DFT results

r²SCAN+rVV10 gives Fe<sub>2</sub>Se<sub>3</sub>S in P2<sub>1</sub>, No. 4 a shear modulus of 118 GPa and a Young's modulus of 274 GPa.